compound, symmetry, case, functional, remark, lowest site magnetic moment (largest moment taken as positive) [μ_B], signed sum of atomic magnetic moments in the 20-atom cell [μ_B]
cubic cobalt monosilicide (CoSi), P213, "isolated [100] wire in vacuum, 0.78 nm in diameter,, modeled as a periodic Co10Si10 cell of 20 atoms", RPBE on rescaled r²SCAN geometries, functionals differ widely on its moments, -0.48, 0.30